With LDA on r2SCAN+rVV10 geometries, we obtain for an unsupported (101) nanosheet comprising 6 cationic layers of t-ZrO2 (P42/nmc) (indexed on a 3.6 × 3.6 × 5.2 Å cell, with 2 H2O taken up on each face, doped with 1 La for Zr and 1 interstitial H per 45 Å² cell, dopants in the outermost cation layer) (remark: not checked against measurements; includes a lasting rearrangement of the host) a solution energy (taking up hexagonal La2O3 and H2O and giving off monoclinic ZrO2) of -2.111 eV per La.